Interstitial B in BN (F-43m) (charge 0, spin 1/2, about C2v symmetry, nucleus: N with 4 B at 1.52 to 1.58 Å, 2.23 Å from the atom with the most spin, mean of 4 alike) was studied in DD-PBE0 on HSE06 geometries, where its ¹⁴N isotropic hyperfine coupling constant equals 8.79 MHz, its ¹⁴N anisotropic hyperfine constant b (A∥ = a + 2b) equals 1.18 MHz, its ¹⁴N NQCC equals -0.80 MHz and its Voronoi spin population of the atom equals 0.019 electrons.